Computed values

compound & space group & system & functional & remark & d(Mg–C) for the nearest C atom among the neighbours of Mg and of its original site [Å] & longitudinal spring constant between magnesium and its nearest carbon atom among the neighbors of its relaxed and initial positions [eV/Å²] & Mg–C distance for the 2nd to 3rd nearest C atoms among the neighbors of Mg and of its initial site [Å] & Mg–C bond-stretching force constant k (2nd–3rd closest C among the neighbours of Mg and of its original site) [eV/Å²] & length of each of the 2 shortest Mg–Si contacts, counting neighbors of Mg and of its unrelaxed position [Å] & Mg–Si stretching force constant for the 2 nearest Si atoms among the neighbors of Mg and of its initial site [eV/Å²] \\
\hline
4H-SiC & P6$_3$mc & magnesium replacing carbon (Mg$_\text{C}$), 4H polytype, quasi-cubic (k) C site, neutral, Mg relaxed off the site, like an interstitial beside a vacancy & GGA-PBEsol & from a small supercell, whose images affect the defect strongly & 2.08 & 6.5 & 2.12 & 5.0 & 2.26 & 12.0 \\